Simulation summary

YScGaN3 (Imm2, #44) was studied in WC, where its directionally averaged hole effective mass (harmonic mean) equals 0.504 m_e.
Sn2S3Se (Pm) was studied in PBE+D3 (remark: doubtful), where its directionally averaged hole effective mass (harmonic mean) equals 0.753 m_e.
Within PBE, Cd4SSeTe2 (Pm) (at 1.5 GPa) (remark: doubtful) is found to have a directionally averaged hole effective mass (harmonic mean) of 0.155 m_e.
monoclinic WO3 (P21/c) (+1.6% biaxial strain in the (001) plane) was studied in PBE, where its directionally averaged hole effective mass (harmonic mean) equals 1.673 m_e.